Computed values

With PBEsol at r²SCAN's lattice, we obtain for Zr on Hf's site next to interstitial H in HfO2 in Pca21 (charge +1, C1 symmetry, local vibrational mode: the highest of 3, mainly a stretch of O-H) a harm. freq. of 3353 cm^-1.
Calculations on the band of the O-H stretch of OH bonded to Hf (the lower in wavenumber of 2 such; one mode per cell) at the reacting site before the step O-HfCl(OH)2* + H2O → O-Hf(OH)3* + HCl (earlier: HfCl4 binds at O-H and loses Cl as HCl, then H2O replaces the grafted group's Cl with OH, releasing HCl (twice)) on α-cristobalite SiO2(101) with 4.9 single silanols per nm² (1.6 nm² cell) with PBEsol (remark: such values missed their lab check in r2SCAN+rVV10) yield a harm. freq. of 3701 cm^-1.
Calculations on the band of the bend of OH bonded to two Al (the highest in wavenumber of 3 such; 2 modes per cell) at the reacting site after the step O-H* + (O)2HfCl2* → (O)3HfCl* + HCl (earlier: HfCl4 binds at O-H and loses Cl as HCl, then the grafted group loses Cl as HCl to another O-H) on hydroxylated alpha-Al₂O₃ (0001) carrying 15.3 × 10¹⁴ bridging OH/cm² (1.4 nm² surface cell) with r²SCAN+rVV10 (remark: such values missed their lab check in r2SCAN+rVV10; the product may have lower forms) yield an ω_harm (intensity-weighted mean) of 1043 cm^-1 and a harmonic wavenumber ν̃ of the deuterated analogue (D instead of H) of 770 cm^-1.
Calculations on C on As's site next to Ga on As's site in zinc-blende GaAs in F-43m (charge +1, Cs symmetry, local vibrational mode: the 2nd highest of 3) with HSE06 at r²SCAN's lattice (remark: the structure may be metastable in r2SCAN; the ground state's spin is unsure) yield a harmonic wavenumber for a supercell of 64 lattice sites with single-k-point sampling of 590 cm^-1.
With r²SCAN+rVV10, we obtain for the band of the Ga-O stretch of OH bonded to Ga (mixed with the bend of OH bonded to two Zn; the lower in wavenumber of 2 such; 2 modes per cell) at the reacting site before the step O-H* + HfCl4 → O-HfCl3* + HCl on amorphous InGaZnO₄ with 6.9 OH/nm² (1.2 nm² surface cell) (remark: such values missed their lab check in r2SCAN+rVV10; one small patch, and a learned potential made the glass) an ω_harm (intensity-weighted mean) of 618 cm^-1 and a harmonic wavenumber ν̃ of the deuterated analogue (D instead of H) of 523 cm^-1.
With r²SCAN+rVV10, we obtain for the band of the symmetric Mo-N stretch of N bonded to two C and two Mo (mixed with the motion of the slab's own bonds; one mode per cell) at the reacting site before the step NMe2* → MeN=CH2* + H* (earlier: NMe2 is adsorbed alone) on clean Mo(110) (1.1 nm² surface cell) (remark: such values missed their lab check in r2SCAN+rVV10) a harm. freq. of 317 cm^-1 and a harmonic wavenumber ν̃ of the deuterated analogue (D instead of H) of 293 cm^-1.
With HSE06, we obtain for a nearest-neighbor Oᵢ–C_Ge pair in diamond-cubic germanium (at the measured lattice, charge 0, Cs symmetry, local vibrational mode: the 2nd highest of 5) a harmonic wavenumber for a supercell of 64 lattice sites with single-k-point sampling of 625 cm^-1.
With r²SCAN+rVV10, we obtain for the band of the Si-H stretch of SiH bonded to three Si (6 modes per cell) at the reacting site before the step Si-H* + Ru(EtCp)(dmpd) → Si-Ru(EtCp)* + Hdmpd (dmpd = 2,4-dimethylpentadienyl) on Si(100)-(2×1), with one H on each dimer atom (1.2 nm² cell) an ω_harm (intensity-weighted mean) of 2158 cm^-1, an anharmonic vibrational frequency in the Morse approximation of 2077 cm^-1 and a harmonic wavenumber ν̃ of the deuterated analogue (D instead of H) of 1552 cm^-1.
Calculations on the band of the C-C stretch of CH3 bonded to C (2 modes per cell) at the reacting site after the step ZnEt* → Zn* + Et* (earlier: ZnEt2 dissociates at its bond to Et) on bare Ru(0001) (1.0 nm² cell) with r²SCAN+rVV10 (remark: such values missed their lab check in r2SCAN+rVV10; the product may have lower forms) yield an ω_harm (intensity-weighted mean) of 973 cm^-1.
Calculations on B on C's site next to interstitial F in 4H-SiC in P63mc (4H polytype, charge +2, Cs symmetry, local vibrational mode: the 2nd highest of 2, an asymmetric Si-B-Si stretch) with HSE06 at r²SCAN's lattice yield a harm. freq. of 1026 cm^-1.
Calculations on the band of the symmetric N-H stretch of NH2 bonded to Si (2 modes per cell) at the reacting site after the step N-H* + HfCl4 → N-HfCl3* + HCl on β-Si₃N₄(10-10) with 4.5 NH₂/nm² and 4.5 NH/nm² (1.3 nm² surface cell) with PBEsol (remark: such values missed their lab check in r2SCAN+rVV10; the product may have lower forms) yield an ω_harm (intensity-weighted mean) of 3431 cm^-1.
With PBEsol, we obtain for the band of the Al-N stretch of NH2 bonded to Al (mixed with the motion of the slab's own bonds; rock of NH2 bonded to Al; 5 modes per cell) at the reacting site after the step N-H* + HfCl4 → N-HfCl3* + HCl on NH₂/H-terminated AlN(10-10) (one NH₂ on each surface Al, one H on each surface N) (0.9 nm² surface cell) (remark: the product may have lower forms) an ω_harm (intensity-weighted mean) of 722 cm^-1.
With HSE06 at r²SCAN's lattice, we obtain for a nearest-neighbor v_N–B_Ga pair in alpha-gallium(III) nitride (charge +1, C3v symmetry, local vibrational mode: the highest of 5, 2-fold degenerate) a harm. freq. of 948 cm^-1.